Relaxed structures from a DFT study of Zn at the coincidence interface of Ir(111) with Ta-terminated WC-type TaN(0001)

They can include metastable forms and reference structures, such as a clean host or a free molecule. Learned potentials proposed many of the starting structures, and made any amorphous part.

A periodic cell (Ir95N39Ta52Zn), relaxed in r2SCAN with the first 42 atoms held:
187
Lattice="10.8748 0 0 -5.4374 9.4178 0 -5.4374 3.1393 24.319" pbc="T T T"
N 0.795 2.905 20.418
N 3.692 3.577 20.423
N -1.303 5.081 20.423
N 1.629 5.771 20.401
N -6.347 6.482 20.418
N -0.437 7.926 20.418
N 2.497 8.655 20.423
N -4.267 4.31 20.462
N -3.405 7.219 20.454
N -5.475 9.406 20.454
N -2.546 10.105 20.454
N 0.405 10.814 20.462
N -7.564 11.607 20.462
Ta 5.283 3.018 21.908
Ta -2.583 3.983 21.908
Ta 0.355 4.648 21.879
Ta 3.238 5.229 21.879
Ta -4.751 5.972 21.906
Ta -1.693 6.804 21.905
Ta 1.294 7.435 21.879
Ta -6.691 8.131 21.905
Ta -3.809 8.91 21.89
Ta -0.793 9.563 21.906
Ta -8.689 10.312 21.908
Ta -5.882 11.196 21.906
Ta -3.043 11.796 21.905
Ir 1.629 5.771 24.042
Ir 0.355 3.316 24.122
Ir 3.125 3.526 24.098
Ir -1.063 5.597 24.098
Ir -6.483 5.896 24.122
Ir -5.123 8.137 24.125
Ir 0.139 8.101 24.122
Ir -8.05 8.189 24.098
Ir -2.482 8.158 24.125
Ir -3.821 10.435 24.125
Ir -3.694 5.772 24.177
Ir -6.584 10.38 24.177
Ir -1.148 10.579 24.177
Ir -2.432 3.304 24.312
Ir -5.079 3.487 24.312
Ir -9.352 10.521 24.312
Ir 3.026 1.804 2.132
Ir 5.732 1.825 2.091
Ir 0.283 1.899 2.134
Ir 8.43 1.876 2.095
Ir -1.114 4.213 2.109
Ir 1.649 4.2 2.085
Ir 4.344 4.168 2.097
Ir 7.033 4.187 2.102
Ir -2.504 6.55 2.138
Ir 0.257 6.538 2.089
Ir 5.649 6.544 2.136
Ir 2.976 6.576 2.088
Ir -1.052 8.869 2.133
Ir 1.656 8.927 2.1
Ir 4.361 8.963 2.13
Ir -3.812 8.911 2.2
Ir 4.356 1.046 4.326
Ir -1.087 1.079 4.332
Ir 7.073 1.055 4.314
Ir -2.454 3.426 4.316
Ir 0.266 3.441 4.318
Ir 2.98 3.412 4.323
Ir 5.697 3.41 4.304
Ir -3.833 5.761 4.326
Ir -1.088 5.772 4.325
Ir 1.626 5.767 4.309
Ir 4.321 5.76 4.321
Ir -2.444 8.107 4.345
Ir 0.283 8.11 4.321
Ir 2.986 8.119 4.323
Ir 1.629 1.072 4.358
Ir -5.183 8.12 4.358
Ir -1.091 2.625 6.53
Ir 4.33 2.646 6.514
Ir 7.056 2.632 6.504
Ir -2.428 4.993 6.531
Ir 5.708 4.982 6.523
Ir -3.798 7.338 6.543
Ir -2.454 9.699 6.537
Ir 0.25 9.7 6.533
Ir 2.976 9.669 6.526
Ir 1.619 2.64 6.557
Ir 0.274 4.98 6.563
Ir 2.974 4.981 6.566
Ir -1.082 7.346 6.551
Ir 1.618 7.328 6.565
Ir 4.336 7.318 6.553
Ir -5.17 9.691 6.554
Ir 8.397 1.793 8.703
Ir 5.675 1.883 8.688
Ir 7.101 4.211 8.695
Ir 4.366 4.254 8.746
Ir -2.434 6.579 8.744
Ir 4.342 8.878 8.749
Ir 0.211 1.801 8.761
Zn 2.928 1.881 8.79
Ir -1.062 4.16 8.752
Ir 1.629 4.213 8.798
Ir 0.248 6.549 8.798
Ir 2.976 6.563 8.793
Ir 5.743 6.559 8.767
Ir -3.829 8.899 8.754
Ir -1.124 8.945 8.765
Ir 1.57 8.906 8.755
Ir -2.435 3.315 10.874
Ir 5.753 3.484 10.864
Ir 1.496 10.488 10.893
Ir -3.701 5.733 11.004
Ir -2.461 8.181 11.045
Ir -6.634 10.386 11.017
Ir -1.186 10.611 11.019
Ir 0.34 3.345 11.052
Ir 3.088 3.556 11.118
Ir -1.049 5.622 11.083
Ir 4.359 5.868 11.057
Ir -5.141 8.097 11.063
Ir 0.161 8.09 11.076
Ir 2.832 8.146 11.073
Ir -3.878 10.435 11.09
Ir 1.619 5.773 11.186
Ta -0.437 1.77 13.285
Ta 2.413 2.366 13.295
Ta 5.297 3.026 13.286
Ta -2.578 3.981 13.282
Ta 0.347 4.649 13.322
Ta 3.241 5.226 13.325
Ta -4.74 5.981 13.288
Ta -1.696 6.81 13.286
Ta 1.303 7.447 13.326
Ta 4.183 8.137 13.29
Ta -3.815 8.91 13.286
Ta -0.772 9.579 13.271
Ta 2.183 10.326 13.289
N -2.117 2.189 14.737
N -4.26 4.322 14.737
N -3.402 7.223 14.735
N -5.471 9.408 14.733
N -2.542 10.105 14.734
N 0.407 10.816 14.739
N 0.8 2.903 14.778
N 3.7 3.577 14.773
N -1.301 5.084 14.772
N 1.63 5.773 14.796
N 4.532 6.485 14.778
N -0.438 7.934 14.773
N 2.499 8.662 14.777
Ta 2.471 2.384 16.164
Ta 5.396 3.105 16.159
Ta -2.56 3.849 16.158
Ta 0.373 4.571 16.176
Ta 3.301 5.283 16.177
Ta -4.655 6.011 16.162
Ta -1.722 6.741 16.162
Ta 1.219 7.465 16.177
Ta -6.729 8.193 16.165
Ta -3.806 8.912 16.154
Ta -0.869 9.629 16.158
Ta 2.062 10.367 16.161
Ta -5.895 11.099 16.161
N 0.795 2.873 17.597
N 3.726 3.584 17.598
N -4.233 4.319 17.597
N -1.312 5.053 17.597
N 1.63 5.772 17.599
N -6.317 6.498 17.598
N -3.397 7.221 17.595
N -0.463 7.946 17.596
N 2.478 8.681 17.598
N -5.477 9.402 17.596
N -2.547 10.112 17.595
N 0.384 10.839 17.598
N -7.571 11.578 17.597
Ta 5.392 3.103 19.037
Ta -2.563 3.848 19.036
Ta 0.37 4.571 19.021
Ta 3.299 5.282 19.021
Ta -4.657 6.009 19.032
Ta -1.724 6.74 19.029
Ta 1.219 7.463 19.021
Ta -6.73 8.192 19.03
Ta -3.808 8.911 19.032
Ta -0.87 9.627 19.031
Ta -8.816 10.365 19.037
Ta -5.897 11.098 19.032
Ta -2.969 11.801 19.03

A periodic cell (Ir95N39Ta52Zn), relaxed in r2SCAN with the first 42 atoms held:
187
Lattice="10.8748 0 0 -5.4374 9.4178 0 -5.4374 3.1393 24.319" pbc="T T T"
N 0.795 2.905 20.418
N 3.692 3.577 20.423
N -1.303 5.081 20.423
N 1.629 5.771 20.401
N -6.347 6.482 20.418
N -0.437 7.926 20.418
N 2.497 8.655 20.423
N -4.267 4.31 20.462
N -3.405 7.219 20.454
N -5.475 9.406 20.454
N -2.546 10.105 20.454
N 0.405 10.814 20.462
N -7.564 11.607 20.462
Ta 5.283 3.018 21.908
Ta -2.583 3.983 21.908
Ta 0.355 4.648 21.879
Ta 3.238 5.229 21.879
Ta -4.751 5.972 21.906
Ta -1.693 6.804 21.905
Ta 1.294 7.435 21.879
Ta -6.691 8.131 21.905
Ta -3.809 8.91 21.89
Ta -0.793 9.563 21.906
Ta -8.689 10.312 21.908
Ta -5.882 11.196 21.906
Ta -3.043 11.796 21.905
Ir 1.629 5.771 24.042
Ir 0.355 3.316 24.122
Ir 3.125 3.526 24.098
Ir -1.063 5.597 24.098
Ir -6.483 5.896 24.122
Ir -5.123 8.137 24.125
Ir 0.139 8.101 24.122
Ir -8.05 8.189 24.098
Ir -2.482 8.158 24.125
Ir -3.821 10.435 24.125
Ir -3.694 5.772 24.177
Ir -6.584 10.38 24.177
Ir -1.148 10.579 24.177
Ir -2.432 3.304 24.312
Ir -5.079 3.487 24.312
Ir -9.352 10.521 24.312
Ir 3.032 1.809 2.127
Ir 5.734 1.83 2.093
Ir 0.293 1.897 2.143
Ir 8.431 1.88 2.103
Ir -1.116 4.224 2.108
Ir 1.655 4.204 2.088
Ir 4.35 4.171 2.1
Ir 7.036 4.194 2.096
Ir -2.502 6.544 2.128
Ir 0.26 6.541 2.086
Ir 5.656 6.546 2.136
Ir 2.981 6.578 2.088
Ir -1.05 8.873 2.138
Ir 1.661 8.931 2.096
Ir 4.366 8.965 2.13
Ir -3.806 8.912 2.199
Ir 4.366 1.05 4.328
Ir -1.081 1.084 4.33
Ir 1.63 1.085 4.349
Ir 7.087 1.065 4.307
Ir -2.448 3.436 4.314
Ir 0.277 3.445 4.322
Ir 2.989 3.421 4.325
Ir 5.698 3.412 4.314
Ir -3.825 5.771 4.331
Ir -1.083 5.775 4.316
Ir 1.632 5.776 4.308
Ir 4.33 5.768 4.32
Ir 0.29 8.116 4.319
Ir 2.993 8.125 4.322
Ir -5.173 8.125 4.356
Ir -2.433 8.124 4.356
Ir -1.086 2.631 6.533
Ir 1.621 2.646 6.55
Ir 4.331 2.647 6.534
Ir 7.071 2.632 6.503
Ir -2.416 5.001 6.522
Ir 5.717 4.994 6.531
Ir -1.063 7.349 6.541
Ir -5.162 9.696 6.545
Ir -2.44 9.71 6.55
Ir 0.273 9.706 6.522
Ir 2.984 9.68 6.523
Ir 0.281 4.994 6.557
Ir 2.985 5 6.563
Ir -3.782 7.349 6.556
Ir 1.624 7.344 6.564
Ir 4.347 7.33 6.554
Ir 8.411 1.804 8.697
Ir 5.681 1.908 8.699
Ir -1.053 4.181 8.745
Ir 7.121 4.225 8.7
Ir -2.417 6.566 8.739
Ir 1.605 8.908 8.748
Ir 4.36 8.887 8.746
Ir 0.264 1.812 8.767
Ir 2.964 1.882 8.751
Ir 1.647 4.208 8.795
Ir 4.362 4.247 8.754
Ir 0.276 6.54 8.789
Ir 2.987 6.578 8.796
Ir 5.767 6.57 8.778
Ir -3.807 8.914 8.751
Zn -1.094 8.956 8.801
Ir -2.415 3.338 10.871
Ir 5.78 3.522 10.885
Ir 1.522 10.509 10.87
Ir 0.336 3.376 11.049
Ir -3.685 5.766 11.016
Ir -6.611 10.406 10.996
Ir 3.084 3.555 11.097
Ir -1.036 5.671 11.058
Ir 4.366 5.884 11.062
Ir -5.126 8.12 11.067
Ir 0.179 8.123 11.074
Ir -2.436 8.214 11.101
Ir 2.842 8.163 11.088
Ir -3.836 10.48 11.053
Ir -1.12 10.655 11.059
Ir 1.63 5.791 11.188
Ta -0.451 1.768 13.283
Ta 2.39 2.371 13.293
Ta 5.278 3.015 13.287
Ta -2.595 3.961 13.286
Ta 0.341 4.645 13.323
Ta 3.238 5.224 13.328
Ta -4.748 5.962 13.289
Ta -1.704 6.779 13.296
Ta 1.293 7.44 13.32
Ta 4.183 8.133 13.292
Ta -3.811 8.895 13.283
Ta -0.803 9.555 13.292
Ta 2.178 10.312 13.279
N -2.127 2.18 14.735
N -4.271 4.31 14.74
N -3.413 7.214 14.735
N -5.478 9.403 14.734
N -2.549 10.099 14.733
N 0.389 10.805 14.736
N 0.79 2.899 14.778
N 3.69 3.575 14.776
N -1.31 5.073 14.776
N 1.624 5.77 14.796
N 4.525 6.481 14.78
N -0.448 7.92 14.78
N 2.491 8.652 14.773
Ta 2.464 2.38 16.164
Ta 5.387 3.099 16.16
Ta -2.568 3.842 16.16
Ta 0.367 4.566 16.177
Ta 3.295 5.279 16.178
Ta -4.662 6.004 16.164
Ta -1.73 6.734 16.166
Ta 1.214 7.459 16.177
Ta -6.735 8.189 16.165
Ta -3.813 8.907 16.154
Ta -0.876 9.622 16.163
Ta 2.053 10.36 16.157
Ta -5.902 11.093 16.161
N 0.79 2.87 17.598
N 3.721 3.58 17.599
N -4.238 4.314 17.599
N -1.317 5.048 17.599
N 1.626 5.769 17.599
N -6.321 6.495 17.599
N -3.402 7.217 17.596
N -0.467 7.941 17.598
N 2.474 8.677 17.598
N -5.481 9.399 17.596
N -2.553 10.108 17.596
N 0.38 10.834 17.598
N -7.576 11.573 17.597
Ta 5.39 3.101 19.037
Ta -2.566 3.845 19.037
Ta 0.368 4.569 19.021
Ta 3.297 5.28 19.022
Ta -4.659 6.007 19.033
Ta -1.727 6.738 19.03
Ta 1.217 7.461 19.022
Ta -6.732 8.191 19.03
Ta -3.81 8.909 19.032
Ta -0.873 9.625 19.033
Ta -8.818 10.363 19.036
Ta -5.899 11.095 19.032
Ta -2.972 11.799 19.03

A periodic cell (Ir95N39Ta52Zn), relaxed in r2SCAN with the first 42 atoms held:
187
Lattice="10.8748 0 0 -5.4374 9.4178 0 -5.4374 3.1393 24.319" pbc="T T T"
N 0.795 2.905 20.418
N 3.692 3.577 20.423
N -1.303 5.081 20.423
N 1.629 5.771 20.401
N -6.347 6.482 20.418
N -0.437 7.926 20.418
N 2.497 8.655 20.423
N -4.267 4.31 20.462
N -3.405 7.219 20.454
N -5.475 9.406 20.454
N -2.546 10.105 20.454
N 0.405 10.814 20.462
N -7.564 11.607 20.462
Ta 5.283 3.018 21.908
Ta -2.583 3.983 21.908
Ta 0.355 4.648 21.879
Ta 3.238 5.229 21.879
Ta -4.751 5.972 21.906
Ta -1.693 6.804 21.905
Ta 1.294 7.435 21.879
Ta -6.691 8.131 21.905
Ta -3.809 8.91 21.89
Ta -0.793 9.563 21.906
Ta -8.689 10.312 21.908
Ta -5.882 11.196 21.906
Ta -3.043 11.796 21.905
Ir 1.629 5.771 24.042
Ir 0.355 3.316 24.122
Ir 3.125 3.526 24.098
Ir -1.063 5.597 24.098
Ir -6.483 5.896 24.122
Ir -5.123 8.137 24.125
Ir 0.139 8.101 24.122
Ir -8.05 8.189 24.098
Ir -2.482 8.158 24.125
Ir -3.821 10.435 24.125
Ir -3.694 5.772 24.177
Ir -6.584 10.38 24.177
Ir -1.148 10.579 24.177
Ir -2.432 3.304 24.312
Ir -5.079 3.487 24.312
Ir -9.352 10.521 24.312
Ir 3.027 1.806 2.127
Ir 5.728 1.824 2.104
Ir 0.286 1.903 2.132
Ir 8.435 1.877 2.103
Ir -1.116 4.22 2.1
Ir 1.651 4.201 2.088
Ir 4.345 4.169 2.099
Ir 7.037 4.195 2.104
Ir -2.503 6.543 2.128
Ir 0.258 6.538 2.088
Ir 5.651 6.542 2.133
Ir 2.978 6.575 2.087
Ir -1.05 8.869 2.132
Ir 1.659 8.925 2.099
Ir 4.364 8.964 2.127
Ir -3.808 8.91 2.201
Ir 4.368 1.05 4.321
Ir -1.089 1.087 4.321
Ir 7.078 1.056 4.312
Ir -2.45 3.431 4.312
Ir 0.274 3.44 4.321
Ir 2.982 3.416 4.324
Ir 5.695 3.409 4.312
Ir -3.83 5.759 4.32
Ir -1.087 5.777 4.324
Ir 1.629 5.771 4.308
Ir 4.325 5.764 4.321
Ir 0.287 8.11 4.322
Ir 2.992 8.121 4.324
Ir 1.629 1.072 4.354
Ir -5.176 8.121 4.354
Ir -2.442 8.12 4.354
Ir -1.092 2.623 6.527
Ir 4.33 2.643 6.522
Ir 7.067 2.632 6.51
Ir -2.43 4.996 6.523
Ir 5.717 4.99 6.527
Ir -3.799 7.338 6.539
Ir -5.175 9.69 6.539
Ir -2.451 9.706 6.54
Ir 0.262 9.702 6.527
Ir 2.987 9.675 6.522
Ir 1.615 2.638 6.556
Ir 0.277 4.99 6.562
Ir 2.982 4.992 6.561
Ir 1.627 7.334 6.561
Ir 4.351 7.327 6.555
Ir -1.079 7.351 6.556
Ir 8.418 1.795 8.697
Ir 2.961 1.865 8.745
Ir 5.666 1.88 8.697
Ir 4.357 4.236 8.75
Ir 7.114 4.222 8.697
Ir -2.42 6.572 8.745
Ir 4.346 8.878 8.744
Ir 0.247 1.826 8.761
Ir -1.065 4.177 8.75
Ir 1.636 4.193 8.796
Ir 5.736 6.548 8.762
Ir 0.259 6.555 8.796
Ir 2.993 6.566 8.796
Zn -3.808 8.911 8.797
Ir -1.096 8.942 8.763
Ir 1.594 8.902 8.75
Ir -2.418 3.325 10.873
Ir 5.769 3.491 10.873
Ir 1.534 10.498 10.874
Ir -3.699 5.75 10.996
Ir -6.6 10.397 10.994
Ir -1.126 10.585 10.994
Ir 0.335 3.361 11.066
Ir 3.077 3.52 11.084
Ir -1.046 5.642 11.084
Ir 4.364 5.857 11.067
Ir -5.154 8.115 11.081
Ir -2.446 8.144 11.081
Ir 0.188 8.097 11.068
Ir 2.854 8.152 11.085
Ir -3.826 10.475 11.082
Ir 1.63 5.771 11.179
Ta -0.456 1.773 13.287
Ta 2.389 2.375 13.291
Ta 5.299 3.018 13.286
Ta -2.591 3.972 13.285
Ta 0.345 4.651 13.327
Ta 3.241 5.22 13.327
Ta -4.74 5.967 13.288
Ta -1.692 6.812 13.291
Ta 1.299 7.443 13.327
Ta 4.191 8.128 13.291
Ta -3.808 8.912 13.281
Ta -0.792 9.578 13.288
Ta 2.181 10.325 13.286
N -2.122 2.186 14.741
N -4.266 4.315 14.741
N -3.405 7.222 14.735
N -5.473 9.405 14.735
N -2.548 10.105 14.735
N 0.4 10.812 14.742
N 0.793 2.904 14.778
N 3.694 3.574 14.775
N -1.307 5.081 14.775
N 1.629 5.771 14.798
N 4.529 6.481 14.778
N -0.437 7.928 14.778
N 2.498 8.659 14.776
Ta 2.467 2.382 16.165
Ta 5.391 3.103 16.161
Ta -2.563 3.847 16.161
Ta 0.369 4.57 16.178
Ta 3.299 5.28 16.178
Ta -4.657 6.008 16.162
Ta -1.725 6.739 16.165
Ta 1.218 7.463 16.178
Ta -6.731 8.191 16.165
Ta -3.809 8.91 16.154
Ta -0.871 9.626 16.162
Ta 2.058 10.364 16.161
Ta -5.897 11.096 16.162
N 0.793 2.872 17.598
N 3.724 3.582 17.599
N -4.236 4.317 17.599
N -1.314 5.051 17.599
N 1.629 5.771 17.6
N -6.318 6.496 17.598
N -3.399 7.219 17.596
N -0.464 7.944 17.598
N 2.477 8.679 17.599
N -5.478 9.401 17.596
N -2.549 10.11 17.596
N 0.382 10.837 17.599
N -7.573 11.577 17.599
Ta 5.391 3.102 19.037
Ta -2.564 3.847 19.037
Ta 0.369 4.57 19.022
Ta 3.298 5.281 19.022
Ta -4.658 6.008 19.033
Ta -1.726 6.739 19.03
Ta 1.218 7.462 19.022
Ta -6.731 8.192 19.03
Ta -3.809 8.91 19.032
Ta -0.871 9.626 19.033
Ta -8.816 10.364 19.037
Ta -5.898 11.097 19.033
Ta -2.97 11.8 19.03

A periodic cell (Ir95N39Ta52Zn), relaxed in r2SCAN with the first 42 atoms held:
187
Lattice="10.8748 0 0 -5.4374 9.4178 0 -5.4374 3.1393 24.319" pbc="T T T"
N 0.795 2.905 20.418
N 3.692 3.577 20.423
N -1.303 5.081 20.423
N 1.629 5.771 20.401
N -6.347 6.482 20.418
N -0.437 7.926 20.418
N 2.497 8.655 20.423
N -4.267 4.31 20.462
N -3.405 7.219 20.454
N -5.475 9.406 20.454
N -2.546 10.105 20.454
N 0.405 10.814 20.462
N -7.564 11.607 20.462
Ta 5.283 3.018 21.908
Ta -2.583 3.983 21.908
Ta 0.355 4.648 21.879
Ta 3.238 5.229 21.879
Ta -4.751 5.972 21.906
Ta -1.693 6.804 21.905
Ta 1.294 7.435 21.879
Ta -6.691 8.131 21.905
Ta -3.809 8.91 21.89
Ta -0.793 9.563 21.906
Ta -8.689 10.312 21.908
Ta -5.882 11.196 21.906
Ta -3.043 11.796 21.905
Ir 1.629 5.771 24.042
Ir 0.355 3.316 24.122
Ir 3.125 3.526 24.098
Ir -1.063 5.597 24.098
Ir -6.483 5.896 24.122
Ir -5.123 8.137 24.125
Ir 0.139 8.101 24.122
Ir -8.05 8.189 24.098
Ir -2.482 8.158 24.125
Ir -3.821 10.435 24.125
Ir -3.694 5.772 24.177
Ir -6.584 10.38 24.177
Ir -1.148 10.579 24.177
Ir -2.432 3.304 24.312
Ir -5.079 3.487 24.312
Ir -9.352 10.521 24.312
Ir 3.031 1.808 2.129
Ir 5.735 1.828 2.1
Ir 0.288 1.899 2.136
Ir 8.433 1.882 2.092
Ir -1.12 4.219 2.107
Ir 1.66 4.198 2.094
Ir 4.351 4.171 2.099
Ir 7.037 4.193 2.095
Ir -2.504 6.547 2.131
Ir 0.26 6.546 2.096
Ir 5.656 6.546 2.138
Ir 2.982 6.579 2.089
Ir -1.051 8.874 2.136
Ir 1.661 8.931 2.098
Ir 4.366 8.965 2.13
Ir -3.806 8.914 2.202
Ir -1.082 1.086 4.33
Ir 4.368 1.054 4.334
Ir 7.08 1.062 4.313
Ir -2.443 3.437 4.307
Ir 0.277 3.443 4.32
Ir 2.983 3.424 4.322
Ir 5.698 3.408 4.315
Ir -3.827 5.767 4.332
Ir -1.082 5.78 4.322
Ir 1.633 5.774 4.308
Ir 4.33 5.764 4.324
Ir 0.29 8.109 4.316
Ir 2.993 8.125 4.324
Ir 1.636 1.079 4.359
Ir -5.176 8.126 4.357
Ir -2.437 8.124 4.36
Ir -1.09 2.635 6.527
Ir 7.079 2.643 6.502
Ir 4.339 2.651 6.539
Ir -2.419 4.996 6.523
Ir 5.714 4.984 6.535
Ir -1.063 7.352 6.55
Ir -5.171 9.693 6.549
Ir 0.279 9.695 6.524
Ir 2.981 9.678 6.527
Ir 1.626 2.653 6.554
Ir 0.285 4.995 6.566
Ir 2.988 4.992 6.564
Ir -3.793 7.342 6.551
Ir 1.627 7.338 6.561
Ir 4.345 7.324 6.556
Ir -2.436 9.715 6.557
Ir 8.438 1.808 8.688
Ir 2.928 1.854 8.749
Zn 5.661 1.894 8.671
Ir -3.745 4.246 8.701
Ir -1.061 4.171 8.748
Ir -2.415 6.583 8.748
Ir 1.608 8.888 8.748
Ir 0.249 1.814 8.77
Ir 1.652 4.2 8.796
Ir 4.351 4.264 8.759
Ir 0.263 6.559 8.792
Ir 2.99 6.571 8.798
Ir 5.756 6.56 8.774
Ir -3.802 8.918 8.757
Ir -1.113 8.944 8.772
Ir 4.349 8.885 8.751
Ir 1.492 10.546 10.846
Ir -2.434 3.33 10.87
Ir 5.77 3.497 10.871
Ir -3.693 5.761 11.016
Ir 0.193 8.13 11.046
Ir -6.616 10.404 11.008
Ir -1.114 10.61 11.017
Ir 0.336 3.368 11.053
Ir 3.094 3.536 11.092
Ir -1.041 5.648 11.078
Ir 4.36 5.894 11.081
Ir -5.128 8.115 11.053
Ir -2.444 8.18 11.072
Ir 2.843 8.172 11.099
Ir -3.855 10.469 11.068
Ir 1.63 5.782 11.181
Ta -0.451 1.77 13.286
Ta 2.4 2.372 13.293
Ta 5.29 3.013 13.28
Ta -2.584 3.968 13.281
Ta 0.344 4.647 13.323
Ta 3.236 5.22 13.326
Ta -4.747 5.973 13.289
Ta -1.712 6.793 13.293
Ta 1.286 7.442 13.324
Ta 4.186 8.13 13.293
Ta -3.816 8.91 13.288
Ta -0.82 9.568 13.288
Ta 2.178 10.298 13.252
N -2.129 2.173 14.727
N -4.269 4.311 14.733
N -3.411 7.216 14.737
N -5.479 9.404 14.737
N -2.552 10.102 14.737
N 0.388 10.807 14.731
N 0.792 2.9 14.777
N 3.695 3.574 14.775
N -1.309 5.076 14.775
N 1.624 5.77 14.797
N 4.525 6.481 14.781
N -0.444 7.927 14.776
N 2.49 8.659 14.769
Ta 2.464 2.381 16.165
Ta 5.389 3.1 16.157
Ta -2.567 3.842 16.156
Ta 0.366 4.567 16.177
Ta 3.296 5.28 16.178
Ta -4.661 6.005 16.163
Ta -1.728 6.736 16.165
Ta 1.214 7.46 16.176
Ta -6.736 8.19 16.165
Ta -3.813 8.908 16.156
Ta -0.874 9.624 16.162
Ta 2.054 10.361 16.15
Ta -5.901 11.094 16.16
N 0.79 2.871 17.597
N 3.722 3.581 17.598
N -4.238 4.315 17.597
N -1.317 5.049 17.597
N 1.626 5.77 17.599
N -6.32 6.495 17.598
N -3.401 7.217 17.596
N -0.466 7.942 17.597
N 2.473 8.678 17.596
N -5.481 9.4 17.596
N -2.552 10.109 17.596
N 0.38 10.835 17.595
N -7.576 11.574 17.595
Ta 5.391 3.101 19.036
Ta -2.565 3.846 19.036
Ta 0.368 4.569 19.021
Ta 3.297 5.28 19.022
Ta -4.659 6.007 19.032
Ta -1.727 6.738 19.03
Ta 1.217 7.462 19.021
Ta -6.732 8.191 19.03
Ta -3.81 8.909 19.033
Ta -0.872 9.626 19.032
Ta -8.818 10.363 19.035
Ta -5.899 11.096 19.032
Ta -2.971 11.8 19.03
